When monoclinic SrCaSmBiO6 (0 1 0) [Pc] is calculated with r2SCAN+rVV10 (remark: about 0.4 eV more on a face of like energy; 4f levels left out), the semilocal IP is 6.34 eV and the χ (semilocal DFT) is 3.39 eV.

When triclinic CaSi2O5 [P-1] is calculated with an estimate of Ce³⁺'s light (r2SCAN+U ΔSCF and a learned potential's force constants, scaled to measurement), the estimated Ce³⁺ 5d→4f emission energy is 3.60 eV.

When monoclinic Mn7Si3O14 [P21] is calculated with r2SCAN+U, the calculated density is 4.18 g/cm³ and the energy relative to competing phases is 52 meV per atom.

We ran HSE06 without spin-orbit coupling, at 300 K on rhombohedral HgCdTeS [R3m] (carriers: electrons) and found that its HSE06 electron DOS effective mass without SOC is 0.07 m_0.

We ran r2SCAN+rVV10 on orthorhombic CdBeTe2 [Pna21] and found that its flatness of the equilibrium crystal habit is 1.019, its average surface energy of the equilibrium crystal shape is 0.47 J/m^2 and its 5 nm particle formation energy is -0.365 eV atom⁻¹.

We ran r²SCAN on tetragonal Y4GeSe3 [I4/mmm] and found that its net spin moment is 0.0 μ_B/atom.

We ran the study of doping limits (r2SCAN, against HSE06's band edges) on rhombohedral Sr2Hf7O16 [R-3] and found that its lowest Fermi level attainable by p-type doping, referenced to the VBM is 1.22 eV and its n-type doping limit below the conduction band minimum is 0.79 eV.

When NiAs-type CuSn is calculated with r²SCAN, the formation enthalpy is 0.0 eV atom⁻¹.

We ran r²SCAN on Mn2GaC MAX phase and found that its mean atomic volume is 11 Å3/atom.

When tetragonal ZrAuGe2 [P4/mmm] is calculated with r2SCAN+rVV10, the net spin moment is 0.0 μ_B/atom.

We ran r2SCAN+rVV10 on tetragonal CaCr4C4 (1 3 0) [I4/m] and found that its surface energy per unit area is 1.9 J/m^2.

When LuB4 [P4/mbm] is calculated with r2SCAN+rVV10, the net spin moment is 0.0 μ_B/atom.

When orthorhombic Zr6O2N (0 0 1) [Pnnm] is calculated with r²SCAN, the WF is 2.9 eV.

When HfGaGe [Cmcm] is calculated with r2SCAN+rVV10, the mean atomic volume is 17 Å3/atom.

When the (100) surface of monoclinic GaAlO3 [C2/m] is calculated with r2SCAN+rVV10, the surface energy per unit area is 0.8 J/m^2.

When orthorhombic Mo12NiSi3 [Pmmm] is calculated with r²SCAN, the mean atomic volume is 15 Å3/atom.

When Ag3Au5 [Cmmm] is calculated with r2SCAN+rVV10, the calculated density is 15.90 g/cm³, the energy relative to competing phases is 3 meV per atom, the cohesive energy (E_coh) is 3.64 eV atom⁻¹ and the N(EF) is 0.25 per eV per atom.

We ran r2SCAN+rVV10 on tetragonal Ag2MgSnS4 [I-4] and found that its K0 is 60 GPa.

We ran HSE06 on tetragonal Sr3Ga2O6 [I4/mmm] and found that its computed direct band gap is 3.55 eV and its computed electronic band gap Eg with SOC included is 2.84 eV.

We ran an optimally tuned hybrid (PBE-based, with a spin-orbit correction) on Cd4TeSe3 [Pmm2] and found that its computed direct–fundamental bandgap difference (optimally tuned hybrid functional) is 0.00 eV.

When trigonal Bi2MnSe4 is calculated with r2SCAN+rVV10, the calculated density is 7.08 g/cm³, the energy relative to competing phases is 15 meV per atom and the cohesive energy (E_coh) is 3.32 eV atom⁻¹.

When CuIn2PS2 [I-4m2] is calculated with r2SCAN+rVV10, the formation enthalpy is -0.5 eV atom⁻¹.

When SmAlO3 perovskite is calculated with r²SCAN (remark: 4f moments left out), the net spin moment is 0.0 μ_B/atom.

When cubic Ca6ZrS8 [Fm-3m] (compare: mixture) is calculated with RPBE, the V0 (RPBE) is 25.28 Å3/atom and the RPBE formation energy is -1.977 eV atom⁻¹.